HISS gives an O vacancy near the interface of m-HfO$_2$(001) on a-SiO$_2$ (6.2 Å into the amorphous SiO2 from interface 2, at a site bonded to 2 Si) (remark: one site in one model; a metastable level in HSE06; includes a wider rearrangement of the stack; not converged with the cell's size; the same calculation in HSE06 missed its lab check) an E$_t$ − E$_V$ (+2/+1, m-HfO$_2$) of 3.89 eV.